## tetragonal Sc3PdCu [P4/nmm, #129]
DFT (r2SCAN) results
total magnetic moment per atom: 0.06 μB/atom